{"compound": "Ni at the Σ7 (21-30)[0001] symmetric tilt grain boundary in hcp Ru", "system": "one solute atom per 0.61 nm²", "method": "PBEsol", "remark": "the same calculation in r2SCAN missed its lab check", "lowest segregation energy, referenced to a substitutional site in bulk Ru (negative values favour segregation) [eV]": -0.59}